* H-passivated Ge(100)-2×1 surface made up of H–Ge–Ge–H dimers, cell's unreacted Ge-H bonds (6, held in place) around the step Ge-H* + HfCl4 → Ge-HfCl3* + HCl, lateral cell size 1.3 nm²: PBEsol Born charges (remark: not checked against measurements; the product may have lower forms; rough, from few k-points) summed infrared intensity of their stretches (after the step, field normal to the surface) 80 km/mol